Simulation summary

We ran HSE06 hybrid DFT on the neutral Mg vacancy (next to 1 Ir, 3 Mg and 3 Pd) in Mg-Ir-Pd compound Mg₆IrPd₂ (P3̄m1, no. 164) (36-atom cell, μ_i = μ_i(pure element)) (remark: doubtful: it includes the strain energy of another functional's geometry) and found that its E_form is 0.65 eV.

When the neutral Pt vacancy in ordered W₀.₅Mo₀.₅Pt (P4/mmm, no. 123) (32-atom cell, μ_i = μ_i(pure element)) is calculated with r²SCAN+SOC (remark: doubtful: it includes the strain energy of another functional's geometry), the E_form is 2.87 eV.

When the neutral La vacancy (next to 1 La, 12 Ni and 3 Y) in La-Y-Ni compound La₃YNi₈ (Cm, no. 8) (36-atom cell, μ_i = μ_i(pure element)) is calculated with HSE06 hybrid DFT (remark: doubtful: it includes the strain energy of another functional's geometry), the E_form is -1.09 eV.

When neutral Cu on the Al site (site 5 of 5) in Ag-Cu-Al compound Ag₂Cu₅Al₅ (P3m1, no. 156) (48-atom cell, μ_i = μ_i(pure element)) is calculated with r²SCAN+rVV10+SOC (remark: doubtful: it includes the strain energy of another functional's geometry), the E_form is -0.47 eV.

We ran DFT (PBEsol) on the neutral As vacancy (site 2 of 3) in Y₆PAs₅ (C2/m, no. 12) (36-atom cell, μ_i = μ_i(pure element)) and found that its E_form is 3.25 eV.

When the neutral Si vacancy (site 2 of 6) in ordered Sn₀.₂₅Si₀.₇₅ (P1, no. 1) (supercell of 32 atoms, under tin-rich conditions) is calculated with DFT (PBEsol), the E_form is 1.74 eV.

When the neutral Ca vacancy (next to 9 Ca and 3 La) in Ca-La compound Ca₄La (R3̄m, no. 166) (supercell of 35 atoms, under calcium-rich conditions) is calculated with DFT (PBEsol), the E_form is 1.26 eV.

We ran r²SCAN+rVV10 on neutral As on the Sb site in In₇As₅Sb₂ (I4̄m2, no. 119) (28-atom cell, μ_i = μ_i(pure element)) (remark: doubtful: it includes the strain energy of another functional's geometry) and found that its E_form is -0.33 eV.

We ran vdW-DF-cx on the neutral Ta vacancy in Ta-Ir compound TaIr (P4/mmm, no. 123) (supercell of 32 atoms, under tantalum-rich conditions) (remark: doubtful: it includes the strain energy of another functional's geometry) and found that its E_form is 3.29 eV.

We ran PET-OMat-S (machine-learned potential) on neutral Cu on the Sc site (next to 3 Cu, 4 Ni and 1 Pd) in Sc-Pd-Ni-Cu compound Sc₄PdNi₂Cu (R3̄m, no. 166) (32-atom cell, μ_i = μ_i(pure element)) and found that its E_form is 1.12 eV.

When a neutral O interstitial defect in ScCu₆Si₂ (scandium copper silicide) (P4/mmm, no. 123) (36-atom cell, μ_i = μ_i(pure element)) is calculated with HSE06 hybrid DFT (remark: doubtful: it includes the strain energy of another functional's geometry), the E_form is -1.30 eV.

We ran DFT-LDA on neutral Zn on the Hf site in ordered Hf₀.₅Ti₀.₅IrCoZn (P4̄m2, no. 115) (32-atom cell, μ_i = μ_i(pure element)) (remark: doubtful: it includes the strain energy of another functional's geometry) and found that its E_form is 2.26 eV.